First-principles data

[r2SCAN] ordered Sc0.5Al0.5N in R-3m: K_0 = 238 GPa
[HSE06] GaTeI in Pmn21: calculated E_g = 2.18 eV
[HSE06] Li4TiS4 in I-42m: calculated direct band gap = 3.91 eV
[r2SCAN] YNiSi2 in Cmcm: density ρ = 5.24 g/cc, E_hull (compound itself excluded from the hull) = -30 meV per atom, E_coh per atom = 5.40 eV atom⁻¹, D(E_F) = 0.34 per eV per atom
[PBEsol] NiSi2 on Si, type B, doped to 3 × 10²⁰ cm⁻³: interfacial work of separation = 2.64 J m-2, depth of the Fermi level E_F inside the slab's energy bands = 0.00 eV
[PET-OMat, on slabs that it relaxed and DFT didn't] LaAsS in Pnma: ⟨γ⟩_Wulff (MLIP-only slab relaxation) = 0.55 J m-2, Wulff area fraction of the predominant crystal form, from slabs optimized solely with a machine-learned interatomic potential = 51 %, equilibrium morphology flatness (slabs optimized with a machine-learning force field alone) = 1.39, elongation of the equilibrium crystal shape from slabs relaxed only with a machine-learning interatomic potential = 1.09, sphericity of the equilibrium crystal shape (MLIP-only slab relaxation) = 0.88
[r2SCAN+rVV10] AgGeCl3 in R3: average volume per atom = 31.5 Å^3/atom
[PBE] SrCu2 in P6/mmm: density ρ = 5.26 g/cc, E_hull (compound itself excluded from the hull) = 15 meV per atom, E_coh per atom = 2.96 eV atom⁻¹, D(E_F) = 0.38 per eV per atom
[r2SCAN] KBi2CuTe4 in P2/m: calculated E_g = 0.86 eV
[r2SCAN] Ni2Cu5Zn4 in C2/m: magnetization M = 0.00 μ_B/atom
[r2SCAN] CaNbN2 in R-3m: magnetization M = 0.00 μ_B/atom
[B3LYP-D3(BJ) saddle energies with OrbMol vibrations in transition-state theory] GeHF2(NEt2), 450 °C: log10 of the selectivity toward oxide = 1.99
[HSE06] Zn3PI3 in Pm: calculated E_g = 3.07 eV
[VASP (PBEsol with hybrid band edges)] B-doped Si (10^19.45 cm⁻³) grown at 850 °C: base-10 logarithm of the hole concentration per cm³ = 19.45, supersaturation Δμ = 0.0980 eV
[HSE06] four-coordinate vacancy next to Sc in HfO2 (Δμ(O) = −4.1 eV) (remark: Fermi level 2 eV below the conduction edge): formation energy = 2.57 eV
[PBE] LiPtAl2 (110) in Fm-3m: specific surface energy = 1.16 J m-2
[rev-vdW-DF2] TlSbO3 in R-3: density ρ = 6.87 g/cc, E_hull (compound itself excluded from the hull) = -87 meV per atom
[VASP (PBEsol with hybrid band edges)] GaP–InP alloy (45% InP) doped with Zn to 10^15.15 cm⁻³, grown at 475 °C, anion share 0.55 and a hydrogen partial pressure of 10^−1 bar, with a post-growth anneal at 475 °C: base-10 logarithm of the hole concentration per cm³ = 15.15, supersaturation Δμ = -0.695 eV
[PBE] purple plague (AuAl2) in Fm-3m, (111) surface: WF = 4.26 eV
[r2SCAN] LaRhSb in Pnma, (101) surface: specific surface energy = 0.84 J m-2
[VASP (PBEsol)] GaAs, doped with 10^17.9 cm⁻³ Be, grown at 600 °C with anion share 0.5 (remark: an upper limit): log10(compensating charge concentration [cm^-3]) = 12
[r2SCAN] YCoSi2 in Cmcm: formation energy = -0.75 eV atom⁻¹
[the study of a defect (r2SCAN+rVV10, against HSE06's band edges)] ilmenite TiSnO3, Al(Ti) defect: mid-gap defect formation energy in the most favourable chemical-potential limit = 0.01 eV
[PBE] La2AlGe in I-4m2, (001) surface: specific surface energy = 0.53 J m-2